Calculated properties

As8O11 (P1) by r²SCAN with independent particles and G0W0's gap, where absorption reaches 1 per μm (remark: by direct transitions alone, 0.18 eV above the indirect gap) => photon energy at which the absorption coefficient reaches 1 μm⁻¹ 4.51 eV
PbThI6 (P312) by HSE06 with spin-orbit coupling => proportion of conduction band edge spin polarization along one axis, HSE06 hybrid functional 69 %, HSE06 spin splitting at the conduction band minimum 13 meV, HSE06 band gap including spin-orbit coupling 3.10 eV, proportion of spin along one axis at the top of the valence band (HSE06 functional) 50 %, VB-edge spin splitting Δv from HSE06 124 meV, αR (CBM, HSE06) 0.27 eV Å
YCu5Al7 (Imm2) by r²SCAN => mass density 5.21 g/cm^3, energy relative to the most stable decomposition products -12 meV per atom, cohesive energy (E_coh) 4.13 eV/atom, DOS at EF 0.23 per eV per atom
Rh2GaAs (Pmc21) by r²SCAN => formation energy per atom -0.58 eV/atom
Zr5ZnSn3 (P63/mcm) by GGA-PBEsol => mean linear thermal expansion coefficient at 300 K (full QHA, PBEsol) 9.4 ×10⁻⁶ K⁻¹, degree of compensation of positive thermal expansion by NTE modes at T = 300 K, calculated with PBEsol 0.0 %
Cs2ZrSeCl4 (P4/mmm) by HSE => calculated Eg^dir 2.97 eV
Hf2Si (I4/mcm) by r²SCAN => lowest principal value of ρe-ph at 300 K from the r2SCAN functional 13.82 uOhm cm, resistivity anisotropy ρ_max/ρ_min (r2SCAN) 2.47, r2SCAN electron-phonon resistivity at 77 K in the Ziman approximation 3.58 uOhm cm, relative temperature coefficient of the electron-phonon resistivity, d(ln ρ)/dT, at 300 K 0.367 % per K, r2SCAN Drude scattering time τ at 300 K 16.7 fs, ħω_p (r²SCAN) 3.57 eV
CsAsTeO6 (P312) by r²SCAN => formation energy per atom -1.42 eV/atom
RbSeO2F (Cmc21) by r²SCAN => mass density 3.89 g/cm^3, energy relative to the most stable decomposition products 6 meV per atom, cohesive energy (E_coh) 3.62 eV/atom
La4(BH4)2(BO3)3(OH) (C2) by HSE06, of the electrons alone, at long wavelengths => Δn 0.023, refractive index 1.779
HfSe3 (P21/m) by HSE06+D3 => net spin moment 0.00 μB/atom
Lu2Ir2Be (Immm) by GGA-PBEsol => formation energy per atom -0.79 eV/atom